DFT results

Formula	Method	Remark	Reaction energy with each species adsorbed separately [eV]
the reaction cyclo[C(CHCH2)CHCHCHCHCH]* → cyclo[C(CHCH)CHCHCHCHCH]* + H* on Ru(10-11)	optB88-vdW//rev-vdW-DF2	not checked against measurements	-0.16